With GGA-PBEsol, we obtain for ordered Co2Si0.25Ge0.75 in P-6m2 (at 7.5 GPa) a D(E) averaged from about 0.4 eV below to about 0.4 eV above E_F of 1.127 states/eV per atom. With GGA-PBE, we obtain for Co2 Li1 O4 in Imma a D(E) averaged from about 0.4 eV below to about 0.4 eV above E_F of 0.548 states/eV per atom and a largest atomic spin magnetic moment of 2.417 μB. With GGA-PBEsol, we obtain for Ge1 In1 Sb3 Te7 in P3m1 a D(E) averaged from about 0.4 eV below to about 0.4 eV above E_F of 0.195 states/eV per atom. With r²SCAN, we obtain for Al3 As2 Ga3 N3 P1 in P31m a D(E) averaged from about 0.4 eV below to about 0.4 eV above E_F of 0.094 states/eV per atom. With GFN1-xTB (tight binding), we obtain for Nb1 O8 Ti3 in P2/m a D(E) averaged from about 0.4 eV below to about 0.4 eV above E_F of 0.341 states/eV per atom. With PBEsol+D3(BJ), we obtain for Bi1 Ga1 Se2 Te1 in P3m1 a D(E) averaged from about 0.4 eV below to about 0.4 eV above E_F of 0.252 states/eV per atom. With LDA, we obtain for Mn1 O2 Se2 Ta1 in Cmmm a D(E) averaged from about 0.4 eV below to about 0.4 eV above E_F of 0.318 states/eV per atom and a largest atomic spin magnetic moment of 3.558 μB. Calculations on Al3 Ni1 Ru2 in Pmmm (+0.75% uniaxial strain along [100]) with GGA-PBEsol yield a D(E) averaged from about 0.4 eV below to about 0.4 eV above E_F of 0.373 states/eV per atom. Calculations on Hf4ZrTa5Si6 in P3 (+1.2% biaxial strain in the (0001) plane) with GGA-PBE yield a D(E) averaged from about 0.4 eV below to about 0.4 eV above E_F of 0.649 states/eV per atom. With r²SCAN, we obtain for O4 Ta1 W1 in P-42_1m a D(E) averaged from about 0.4 eV below to about 0.4 eV above E_F of 0.336 states/eV per atom. With optB88-vdW, we obtain for Fe3 Ni3 Se8 in C2/m (-4.5% biaxial strain in the (001) plane, other dimensions held) a D(E) averaged from about 0.4 eV below to about 0.4 eV above E_F of 0.730 states/eV per atom, a DOS spin polarization near E_F of -9.28 % and a largest atomic spin magnetic moment of 0.597 μB. With rVV10, we obtain for As1 Cl1 V1 in Amm2 (-4.5% biaxial strain in the (100) plane, other dimensions held) (remark: doubtful: the cell may not be fully relaxed) a D(E) averaged from about 0.4 eV below to about 0.4 eV above E_F of 0.651 states/eV per atom and a largest atomic spin magnetic moment of 0.788 μB. With r²SCAN, we obtain for O6 Pb1 Re2 in R-3m (+1.2% uniaxial strain along [0001]) a D(E) averaged from about 0.4 eV below to about 0.4 eV above E_F of 0.384 states/eV per atom. With LDA, we obtain for Ba2Pt5Pd5 in Cmmm (-2.25% biaxial strain in the (001) plane) a D(E) averaged from about 0.4 eV below to about 0.4 eV above E_F of 0.718 states/eV per atom. With PBE+D3(BJ), we obtain for Al1 N2 P1 in P3m1 a D(E) averaged from about 0.4 eV below to about 0.4 eV above E_F of 0.155 states/eV per atom. Calculations on Co3 Ni1 Si8 in C2/m (-0.5% biaxial strain in the (001) plane) with GGA-PBE yield a D(E) averaged from about 0.4 eV below to about 0.4 eV above E_F of 0.281 states/eV per atom, a ΔE vs. the undeformed cell of 0.518 meV atom⁻¹ and a mean in-plane stress (negative in compression) of -1.214 GPa. With GGA-PBEsol, we obtain for Nb1 V1 W2 in P2/m (P2/m order with 50% unlike pairs) a D(E) averaged from about 0.4 eV below to about 0.4 eV above E_F of 0.749 states/eV per atom. With revPBE, we obtain for AuCu5Sn6 in P-3m1 (+3% biaxial strain in the (10-10) plane, other dimensions held) a D(E) averaged from about 0.4 eV below to about 0.4 eV above E_F of 0.340 states/eV per atom. With PBE+D3(BJ), we obtain for Mo1 Re1 S4 in P-3m1 a D(E) averaged from about 0.4 eV below to about 0.4 eV above E_F of 0.450 states/eV per atom. Calculations on NbW2MoTe8 in P-6m2 with GGA-PBEsol yield a D(E) averaged from about 0.4 eV below to about 0.4 eV above E_F of 0.277 states/eV per atom. With GGA-PBE, we obtain for O4 Ti1 V1 in P2_1/c (-2.4% uniaxial strain along [100], other dimensions held) a D(E) averaged from about 0.4 eV below to about 0.4 eV above E_F of 0.416 states/eV per atom, a DOS spin polarization near E_F of 88.37 %, a largest atomic spin magnetic moment of 0.930 μB, a ΔE vs. the undeformed cell of 6.688 meV atom⁻¹ and a σ (uniaxial, tension positive) of -8.237 GPa. Calculations on Ga3B3N4As2 in P3m1 with rev-vdW-DF2 yield a D(E) averaged from about 0.4 eV below to about 0.4 eV above E_F of 0.269 states/eV per atom. With GGA-PBEsol, we obtain for Co3 Ni2 Si10 in C2/m (-3% uniaxial strain along [100]) a D(E) averaged from about 0.4 eV below to about 0.4 eV above E_F of 0.218 states/eV per atom, a ΔE vs. the undeformed cell of 9.591 meV atom⁻¹ and a σ (uniaxial, tension positive) of -8.271 GPa. With GGA-PBE, we obtain for Cu1 Mn4 Ni1 O8 in F-43m a D(E) averaged from about 0.4 eV below to about 0.4 eV above E_F of 0.537 states/eV per atom, a DOS spin polarization near E_F of -37.35 % and a largest atomic spin magnetic moment of 2.584 μB.